Calculated properties

Formula & Symmetry & Theory & Result \\
\hline
copper gallium rhodium sulfide CuGa2RhS5 & Cm, no. 8 & r2SCAN+rVV10 & ΔEf -0.71 eV per atom \\
cesium strontium yttrium arsenide CsSr4YAs4 & C2/m, no. 12 & r2SCAN & net spin moment 0.00 Bohr magnetons per atom \\
magnesium iridium oxide Mg3IrO6 & R-3, no. 148 & HSE06 & calculated smallest direct gap 2.00 eV; calculated density 5.56 g/cm3; formation energy ΔEcp relative to the most competing phases 43 meV atom⁻¹ \\
HfCo2Bi & Fm-3m & r2SCAN+rVV10 & V/N 16.2 Å³/atom \\